[HSE06 ΔSCF on r²SCAN+rVV10 geometries] aminated monoclinic HfO2(001) slab with 3.8 NH2 and 3.8 OH per nm², both in bridge sites, Hf atom (in C8H25HfN4; bonded to 4 N, and to O and N of the surface) of reacted Hf(NMe2)4 (turned into C8H25HfN4 (with H from the slab, on N and O)), at a coverage of 0.95/nm² (remark: its lab check passed, but had no case like this; the surface is metastable, as it has a lower form; other products may be lower; less sure for a transition metal in a compound): Hf 4f7/2 CLS relative to the substrate component = -0.77 eV
[r2SCAN meta-GGA] amorphous ternary oxide containing indium and gallium in a mole ratio of 2 to 1, O atom (bonded to 2 In and 1 Ga at 1.78 to 2.22 Å), defect-free, melt-quenched sample 7 (remark: such values missed their lab check; a learned potential made the glass): NQCC C_Q for ¹⁷O = 5.56 MHz, quadrupolar asymmetry parameter η_Q = 0.60
[r2SCAN meta-GGA] cubic Y2O3 (#206), substitutional nitrogen on the oxygen site paired with the yttrium vacancy, charge +2, C1 symmetry, local vibrational mode: the highest of 3 (remark: its lab check passed, but had no case like this): mode frequency (harmonic) = 1320 cm^-1, harmonic wavenumber after ¹⁴N → ¹⁵N isotopic substitution at the defect N atom = 1298 cm^-1
[r2SCAN meta-GGA] polar orthorhombic Hf0.5Zr0.5O2 (Pca2₁) with N on 3.12% of anion sites, charge-compensated by vacancies on 1.56% of O sites, single-domain (001) epitaxial film at -2% in-plane biaxial strain, single Hf16Zr16O61N2 SQS, 1 ∥ long axis, 3 ∥ polarization defined relative to the fluorite phase (remark: not checked against measurements; functionals disagree widely): effective piezoelectric coefficient d33,f of a clamped film along the film normal = -0.89 pm/V
[RPBE//rev-vdW-DF2] reaction NH3* + O* → NH2* + OH* on Ru(10-15) precovered with 8.9 O per nm², surface cell area 1.35 nm² (remark: not checked against measurements; the layer rearranges into a higher form than its reference, and a lower one may exist; the search may have missed a lower arrangement of the layer): ΔE_r (each adsorbed species calculated separately) = -0.36 eV
[HISS] single absorbed water molecule (intact H₂O or 2 OH) in bulk amorphous In-Zn oxide, In:Zn = 2:1, at a site beside a void where it rests at charge 0 as two hydroxyls, with O bonded to In at 2.26 Å, In at 2.27 Å, In at 2.31 Å, and O bonded to Zn at 1.99 Å, In at 2.18 Å, Zn at 2.25 Å, Fermi level at the conduction band minimum, against water vapour (remark: a learned potential made the glass; not checked against measurements, and a related check on crystals missed; without dispersion; one site in one model): defect formation energy, q = 0 = -1.83 eV
[HSE06 hybrid DFT] monoclinic ordered Ga0.125Al0.875N (#8), substitutional boron on the aluminum site, ordered alloy, Wyckoff position 4b, coordinated by 4 N at an average distance of 1.89 Å: most positive stable charge = 1 e
[GGA-PBEsol] Ge(001)-2×1 with all other surface sites capped by Cl, band of the symmetric Si-H stretch of SiH3 bonded to Ge (one mode per cell) at the reacting site after the step SiH4(g) → SiH3* + H* (at the two atoms of one dimer (bare Ge and bare Ge)), cell area 2.6 nm² (remark: the product may have lower forms): harmonic normal-mode frequency = 2154 cm^-1
[r2SCAN meta-GGA] single interstitial Li atom in a-Mo2C, atom relaxed after insertion at the largest voids, unweighted mean over sites (remark: a learned potential made the glass): QTAIM charge of Li at the equilibrium position = 0.80 e, atomic volume of Li at its relaxed site from Bader analysis = 2.4 Å³, local magnetic moment of Li in the relaxed position = 0 μB, separation of the lithium atom from its closest neighbor in the relaxed state = 1.96 angstrom
[HSE06 hybrid DFT] monoclinic ZrO2 (#14), substitutional niobium on the zirconium site paired with substitutional silicon on the zirconium site, charge -1, spin 1, about C1 symmetry, nucleus: O with 1 Si at 1.69 Å, 1 Zr at 2.16 Å and 1 Nb at 2.26 Å, 2.26 Å from the atom with the most spin: ¹⁷O A_iso = 1.95 MHz, ¹⁷O dipolar hyperfine coupling T (A∥ = a_iso + 2T) = -1.80 MHz, ¹⁷O quadrupole coupling constant = -4.00 MHz, electric field gradient asymmetry parameter = 0.89, net unpaired spin inside the atomic Voronoi polyhedron = 0.059 electrons, site-projected net spin of s character (PAW sphere) = -0.001 electrons
[r²SCAN with a full core hole] amorphous ternary oxide containing indium and zinc in a mole ratio of 5 to 1, O atom (neighbours Zn at 1.93 Å (which has 5 O), In at 2.10 Å (5 O), In at 2.14 Å (6 O)), sample 3, generated by quenching, no defect introduced, smeared by 1 eV, energy axis anchored to the peak position measured for ZnO (remark: not checked against measurements; a learned potential made the glass): O K-edge XAS peak cross-section (1st of 2 peaks) = 1.03 Mb, O K-edge XANES peak height (absolute cross section, 2nd of 2 peaks) = 0.54 Mb
[harmonic transition-state theory on r²SCAN+rVV10//rev-vdW-DF2] *Si(CH3)3(OC(CH3)(CHC(CH3)(O))) → *acac + *Si(CH3)3 step on cobalt (0001), acac: acetylacetonate (remark: the same calculation in rev-vdW-DF2 missed its lab check on barriers): 200 °C forward rate constant, log10(k/s⁻¹) = 0.7, 300 °C forward rate constant, log10(k/s⁻¹) = 2.7, 400 °C forward rate constant, log10(k/s⁻¹) = 4.1, log10 k_b (s⁻¹ per site, unit coverages) at 300 °C = 1.4, log10 of the reactive sticking coefficient at 300 °C = 0.0
[PBEsol on HSE06 geometries] ZnO, substitutional ruthenium on the zinc site, charge 0, spin 2, about Cs symmetry, nucleus: O with 3 Zn at 1.95 to 1.96 Å and 1 Ru at 2.19 Å, 2.19 Å from the atom with the most spin, mean of 2 alike: ¹⁷O A_iso = -16.8 MHz, ¹⁷O dipolar hyperfine coupling T (A∥ = a_iso + 2T) = -2.63 MHz, ¹⁷O quadrupole coupling constant = -0.65 MHz, net unpaired spin inside the atomic Voronoi polyhedron = 0.167 electrons
[HSE06 hybrid DFT] GaAs, arsenic-on-gallium antisite paired with substitutional tellurium on the arsenic site, lowest-energy structure taken separately for each charge: (+1/0) charge transition level above the VBM at -1.5% hydrostatic volume change = 1.326 eV, ε(+1/0) − E_VBM at -2% (001) biaxial strain, lowest-energy orientation = 1.218 eV, Fermi level above E_V at which the stable charge state changes between +1 and 0, for the lowest-energy defect orientation at -1% strain under uniaxial stress along [110] = 1.262 eV
[HSE06 hybrid DFT] rutile TiO2, substitutional osmium on the titanium site, charge -1, spin 1/2, about C2h symmetry, nucleus: O with 3 Ti at 1.92 to 2.03 Å, 4.09 Å from the atom with the most spin, mean of 4 alike: ¹⁷O principal hyperfine coupling constant (smallest in magnitude) = -0.05 MHz, ¹⁷O HFC principal value A_ii (second largest in magnitude) = -0.09 MHz, ¹⁷O principal hyperfine coupling constant (largest in magnitude) = -0.86 MHz, core-polarisation term of the isotropic ¹⁷O HFCC = 0.11 MHz
[binary-encounter-Bethe (BEB) theory on G0W0 levels//ωB97X-D3(BJ)] gaseous GaH(AsH3), name: (arsine)hydridogallium (remark: not checked against measurements): total electron ionization cross section at 8 eV = 0.0584 Å², total electron ionization cross section at 10 eV = 0.719 Å², total electron ionization cross section at 12 eV = 1.63 Å², total electron ionization cross section at 15 eV = 3.15 Å², total electron ionization cross section at 20 eV = 5.62 Å², total electron ionization cross section at 30 eV = 8.43 Å²
[optB88-vdW//rev-vdW-DF2] the reaction CHCC* → CCC* + H* on Co/Si-terminated CoSi2(110) (remark: the same calculation in rev-vdW-DF2 missed its lab check): E_a from the adsorbed reactant = 1.49 eV
[PBEsol on r²SCAN geometries] MoS2, recoiling Mo atom, 2H stacking, PKA with 6 bonded S, 150-atom cell, 0 K, lattice from r2SCAN+rVV10, launched along [-1 0.52 0.48 0.11] (36° from a bonded neighbour), path 0.9 Å from the Mo atom 3.0 Å in front, one trajectory with 32.6 eV recoil energy (remark: not checked against measurements; run without spin, though a magnetic state lies lower): E_stored (relaxed defect configuration) = 8.39 eV
[r²SCAN+rVV10 + harmonic transition-state theory on rescaled rev-vdW-DF2 geometries and vibrations] migration of the H atom deeper into Pt at its (111) surface, H adlayer of 10.6 atoms nm⁻² (5 per cell), least tightly bound atom moving from its most stable site up to 2.15 Å deep into the most stable site between 2.15 and 4.3 Å deep, others staying on the surface, no tunneling (remark: not checked against measurements): decimal logarithm of the rate constant k in reciprocal seconds at 200 °C = 10.1, decimal logarithm of the rate constant k in reciprocal seconds at 300 °C = 10.6, decimal logarithm of the rate constant k in reciprocal seconds at 400 °C = 10.9
[B3LYP-D4/C-PCM with no outer waters] aqueous [Ge(C4H3O5)(OH)3]²⁻ ion, trigonal bipyramidal, singlet, ligand bound by 1 alcohol O and 1 carboxyl O; ligand, in any protonation state: L-malate: r(O–H) for the most positive H = 0.969 angstrom, vibrational zero-point energy = 307.9 kJ mol⁻¹, co-ordination number of the germanium centre = 5
[r²SCAN+rVV10] amorphous SiO2 with 4.1 F/nm², ligand transfer F* + BBr3 → Br* + BFBr2, which hands Br to a top Si atom (originally bonded to 3 O and 1 F), 1.45 nm² surface cell (remark: one patch of a glass that a learned potential made; the surface is metastable, as it has a lower form): net Bader charge on the reacting Si atom at the saddle point = 3.29 e, net Bader charge on the reacting F atom at the saddle point = -0.89 e, net Bader charge on the reacting B atom at the saddle point = 1.77 e, net Bader charge on the reacting Br atom at the saddle point = -0.52 e
[r²SCAN with HSE06 band edges] HfZrO4 (P-1), Co on Hf's site, an ordered alloy, in the growth that favours it most, with chemical potentials relative to the elements of -1.77 eV for Co and -9.21 eV for Hf (remark: the defect may not keep this charge in a larger cell; an unsure finite-size correction; not checked against measurements): defect formation energy at the valence band maximum (q = -4) = 17.65 eV, defect formation energy at the valence band maximum (q = -5) = 23.41 eV
[r²SCAN+rVV10] lone strontium adatom on suspended monolayer 1H-WS2 with one W vacancy and its entire first S coordination shell of six atoms also vacant, at the saddle point for penetration through the sheet: atom–sheet distance, measured from the sheet's mid-plane = 0.00 angstrom, Sr Bader charge = 1.29 e, Hirshfeld magnetic moment of Sr = 0.00 μB, net spin magnetization = 0.0 μB, shortest Sr–W interatomic distance = 3.18 angstrom, energy cost of deforming the sheet = 0.23 eV
[harmonic transition-state theory on rev-vdW-DF2] reaction Mo(CH2CHCH2)Cp(CO)2* → Mo(cyclo[CCHCHCHCH])(CH2CHCH2)(CO)2* + H* on Mo(111) (remark: this method missed its lab check on barriers): 200 °C forward rate constant, log10(k/s⁻¹) = 8.2, 300 °C forward rate constant, log10(k/s⁻¹) = 9.0, 400 °C forward rate constant, log10(k/s⁻¹) = 9.7, log10 k_b (s⁻¹ per site, unit coverages) at 300 °C = 6.6